* ThPaO2Cl5 (space group Cmcm), no spin: DFT (r2SCAN) shear elastic modulus 15 GPa, Young modulus 41 GPa
* hexagonal Rb<sub>3</sub>Bi: r2SCAN+rVV10 shear elastic modulus 6 GPa, Young modulus 14 GPa
* TlAl5Cr2O12 (space group R-3): r2SCAN+rVV10 shear elastic modulus 63 GPa, Young modulus 148 GPa
* RbSrBi (space group P-62m): r2SCAN+rVV10 shear elastic modulus 12.5 GPa, Young modulus 31.2 GPa
* Ac2ThO4Br2 (space group P-3m1): r2SCAN+rVV10 shear elastic modulus 21 GPa, Young modulus 55 GPa
* HfNiIr<sub>2</sub> (space group P4/mmm, No. 123): DFT (r2SCAN) shear elastic modulus 139 GPa, Young modulus 354 GPa
* YVO3 (space group Pnma): DFT (PBE) shear elastic modulus 72 GPa, Young modulus 192 GPa
* Rb<sub>3</sub>CuSnO<sub>5</sub> (space group P2<sub>1</sub>/m, No. 11): r2SCAN+rVV10 shear elastic modulus 19.5 GPa, Young modulus 50.4 GPa
* Ti<sub>2</sub>B<sub>2</sub>N (space group R-3m, No. 166), no spin: DFT (PBE) shear elastic modulus 225 GPa, Young modulus 524 GPa
* WO<sub>2</sub>Cl<sub>2</sub> (space group Pnma, No. 62): r2SCAN+rVV10 shear elastic modulus 18 GPa, Young modulus 46 GPa
* half-Heusler ZrRuSb: DFT (r2SCAN) shear elastic modulus 49 GPa, Young modulus 133 GPa
* ScB<sub>2</sub>C (space group Pbam, No. 55): DFT (PBE) shear elastic modulus 155 GPa, Young modulus 367 GPa
* RhPtGe (space group Pnma, No. 62): DFT (r2SCAN) shear elastic modulus 56 GPa, Young modulus 155 GPa
* Re<sub>7</sub>Os<sub>2</sub>B<sub>3</sub> (space group P-6m2, No. 187): DFT (r2SCAN) shear elastic modulus 224.8 GPa, Young modulus 565 GPa
* LaCuIn (space group P-62m, No. 189): DFT (r2SCAN) shear elastic modulus 31 GPa, Young modulus 81 GPa
* Ba2HfP2S (space group P-3m1): r2SCAN+rVV10 shear elastic modulus 40.8 GPa, Young modulus 102 GPa